Simulation summary

ωB97X-D3(BJ) gives gaseous AlH3(NH3) (name: amminetrihydridoaluminium) a distance between the central Al atom and a coordinating H atom of 1.601 Å, an Al-N internuclear distance of 2.065 Å, a H–Al–H angle of 117 deg and a H–Al–N valence angle of 99 deg.
ωB97X-D3(BJ) gives gaseous AlH2(OSiH3) (name: dihydrido(siloxo)aluminium) a distance between the central Al atom and a coordinating H atom of 1.576 Å, an Al-O internuclear distance of 1.683 Å, a H–Al–H angle of 124 deg and a H–Al–O valence angle of 118 deg.
ωB97X-D3(BJ) predicts that the post-reaction complex for the gas-phase ligand metathesis SiH$_{2}$I$_{2}$ + Al(CH$_{3}$)$_{3}$ → SiHI$_{2}$CH$_{3}$ + AlH(CH$_{3}$)$_{2}$ (multiplicity: singlet) has an Al–H distance (bond formed in the reaction) of 1.61 Å and an aluminum-hydrogen bond order from Mayer analysis for the bond that the reaction forms of 0.88.
PBE0-D3(BJ) predicts that gaseous AlHMe2 has a r(Al-H) between the central atom and the ligand of 1.593 Å, a r(Al-C) between the central atom and the ligand of 1.953 Å, an IAO atomic charge at the Al centre of 1.03 e and a Bader partial charge on the Al centre of 2.27 e.
ωB97X-D3(BJ) predicts that gaseous AlH2(NHMe)⁺ (doublet, cation of: dihydrido(methylamido)aluminium) has a distance between the central Al atom and a coordinating H atom of 1.554 Å, an Al-N internuclear distance of 1.961 Å, a H–Al–H angle of 142 deg, a H-Al-N bond angle (min.) of 108 deg and a largest hydrogen–aluminum–nitrogen bond angle of 110 deg.
ωB97X-D3(BJ) predicts that gaseous AlH2(NHtBu)⁻ (doublet, anion of: (tert-butylamido)dihydridoaluminium) (remark: the ion is at best metastable) has a distance between the central Al atom and a coordinating H atom of 1.634 Å, an Al-N internuclear distance of 1.864 Å, a H–Al–H angle of 113 deg, a H-Al-N bond angle (min.) of 105 deg and a largest hydrogen–aluminum–nitrogen bond angle of 112 deg.
ωB97X-D3(BJ) predicts that gaseous AlHEt⁻ (singlet, anion of: ethylhydridoaluminium) has a distance between the central Al atom and a coordinating H atom of 1.699 Å, a distance between the central Al atom and a coordinating C atom of 2.051 Å and a C–Al–H valence angle of 95 deg.
ωB97X-D3(BJ) gives gaseous AlH(OH)2⁺ (doublet, cation of: hydridodihydroxoaluminium) (remark: a structure keeps a stray imaginary mode) a distance between the central Al atom and a coordinating H atom of 1.726 Å, a shortest Al–O bond length (central atom to ligand) of 1.598 Å, a maximum Al–O distance (central atom to ligand) of 1.684 Å, a H-Al-O bond angle (min.) of 72 deg, a largest hydrogen–aluminum–oxygen bond angle of 136 deg and an O–Al–O angle of 152 deg.
ωB97X-D3(BJ) gives the vapor-phase conversion of Al(C$_{2}$H$_{5}$)$_{3}$ and AlH$_{3}$ into AlH(C$_{2}$H$_{5}$)$_{2}$ and AlH$_{2}$(C$_{2}$H$_{5}$) by exchange of ligands an Al–H internuclear separation for the new bond in the first-listed product of 1.60 Å, an Al-H Mayer BO (bond formed, product 1) of 0.95, a Hirshfeld partial charge on the Al atom of the first product of 0.54 e, a newly formed Al–C bond distance in product 2 of 1.95 Å, a Mayer bond order (MBO) of the newly formed Al–C bond in the second product of 1.03 and a Hirshfeld (stockholder) charge on the second product's Al atom of 0.51 e.
ωB97X-D3(BJ) gives gaseous AlH(iPr)⁻ (singlet, anion of: hydrido(isopropyl)aluminium) a distance between the central Al atom and a coordinating H atom of 1.703 Å, a distance between the central Al atom and a coordinating C atom of 2.066 Å and a C–Al–H valence angle of 94 deg.
ωB97X-D3(BJ) gives the vapor-phase conversion of AlF$_{3}$ and SiH$_{2}$Cl$_{2}$ into AlHF$_{2}$ and SiHCl$_{2}$F by exchange of ligands an Al–H internuclear separation for the new bond in the first-listed product of 1.56 Å, an Al-H Mayer BO (bond formed, product 1) of 0.97, a Hirshfeld partial charge on the Al atom of the first product of 0.72 e, a newly formed Si–F bond distance in product 2 of 1.59 Å, a Mayer bond order (MBO) of the newly formed Si–F bond in the second product of 1.15 and a Hirshfeld (stockholder) charge on the second product's Si atom of 0.43 e.
ωB97X-D3(BJ) gives the pre-reactive complex of the abstraction AlH(CH$_{3}$)$_{2}$ + CH$_{3}$ → Al(CH$_{3}$)$_{2}$ + CH$_{4}$ in the gas phase (multiplicity = 2) a length of the Al–H bond that is cleaved in the reaction of 1.60 Å, a Mayer bond index of the Al-H bond that the reaction cleaves of 0.94, a C–H distance (bond formed in the reaction) of 3.03 Å and a carbon-hydrogen bond order from Mayer analysis for the bond that the reaction forms of 0.00.
ωB97X-D3(BJ) gives gaseous AlH(OiPr) (name: hydrido(isopropoxo)aluminium) a distance between the central Al atom and a coordinating H atom of 1.604 Å, an Al-O internuclear distance of 1.692 Å and a H–Al–O valence angle of 114 deg.
ωB97X-D3(BJ) predicts that the transition state for the gas-phase ligand-exchange reaction SiH$_{3}$N(CH$_{3}$)$_{2}$ + AlI$_{3}$ → SiH$_{2}$IN(CH$_{3}$)$_{2}$ + AlHI$_{2}$ (on the S = 0 spin surface) has a r_Al–H (forming bond) of 1.64 Å and a BO_Mayer(Al–H) of the forming bond of 0.53.
ωB97X-D3(BJ) predicts that gaseous AlH(NH2)⁺ (singlet, cation of: amidohydridoaluminium) has a distance between the central Al atom and a coordinating H atom of 1.543 Å, an Al-N internuclear distance of 1.712 Å and a H–Al–N valence angle of 180 deg.
ωB97X-D3(BJ) predicts that the entrance-channel complex of the gas-phase IrH(CO)4 + AlCl3 → IrCl(CO)4 + AlHCl2 exchange reaction (in the singlet electronic state) has an Al–H distance (bond formed in the reaction) of 3.04 Å and an aluminum-hydrogen bond order from Mayer analysis for the bond that the reaction forms of 0.00.